When the Na_Zn-Vac_O associate in wurtzite zinc monoxide [P63mc, No. 186] (charge +1, atom: Zn with 3 O at 1.88 to 1.89 Å, 2.5 Å from the defect) is calculated with HSE06 ΔSCF on r2SCAN geometries (remark: such values missed their lab check, which had only other elements), the core-level Zn 2p binding-energy shift (relative to the perfect crystal) is 1.53 eV.
When gaseous Zn(allyl)Cl (name: (allyl)chlorozinc) is calculated with binary-encounter-Bethe (BEB) theory on Hartree-Fock orbitals with an ωB97M-V threshold (remark: not checked against measurements), the total electron-impact ionization cross section at 70 eV is 13.0 Å², the total electron-impact ionization cross section at 100 eV is 12.7 Å², the total electron-impact ionization cross section at 200 eV is 10.3 Å², the total electron-impact ionization cross section at 500 eV is 6.27 Å² and the total electron-impact ionization cross section at 1000 eV is 3.91 Å².